Simulation summary

Crystal, Space group, System, Theory, Remark, Isotropic part of the manganese-55 hyperfine interaction [MHz], Axial hyperfine constant b(⁵⁵Mn) (A∥ = A_iso + 2b) [MHz]
wurtzite GaN, P63mc, "Mn on Ga's site next to S on N's site, charge 0, spin 5/2, about Cs symmetry, nucleus: Mn with 3 N at 2.02 to 2.03 Å and 1 S at 2.33 Å, part of the defect and with the most spin", DD-PBE0 on HSE06 geometries, "transition-metal guests' couplings missed their lab check; the orbital term is left out, and may be large", -63.9, -3.22